Computed values

HSE06 with spin-orbit coupling where it matters, averaged at 300 K predicts that Pb8MnTi7O24 (P4mm) (carriers: holes) (remark: without spin-orbit coupling) has a mean hole mass in HSE06 of 0.53 mₑ.

HSE06 with spin-orbit coupling where it matters, averaged at 300 K, over all directions gives NaLiCa₄Sb₂O₂ (P2/m, monoclinic) a mean hole mass in HSE06 of 0.34 mₑ.

HSE06 with spin-orbit coupling where it matters, averaged at 300 K, over all directions gives Mg2ZnAs2 (Fdd2) (carriers: both) a mean hole mass in HSE06 of 0.42 mₑ.

HSE06 with spin-orbit coupling where it matters, averaged at 300 K, over all directions predicts that BiV₂SbO₈ (C2, monoclinic) (carriers: holes) has a mean hole mass in HSE06 of 1.53 mₑ.

HSE06 with spin-orbit coupling where it matters, averaged at 300 K predicts that Zn₄In₂As₃I₅ (Amm2, orthorhombic) has a mean hole mass in HSE06 of 0.61 mₑ.

HSE06 with spin-orbit coupling where it matters, averaged at 300 K, over all directions predicts that WAs₂Te₂ (R3m, rhombohedral) has a mean hole mass in HSE06 of 0.86 mₑ.

HSE06 with spin-orbit coupling where it matters, averaged at 300 K gives chalcopyrite AgAlSe2 (I-42d) (carriers: both) a mean hole mass in HSE06 of 0.93 mₑ.

HSE06 with spin-orbit coupling where it matters, averaged at 300 K, over all directions gives AlBP2 (I-42d) a mean hole mass in HSE06 of 0.53 mₑ.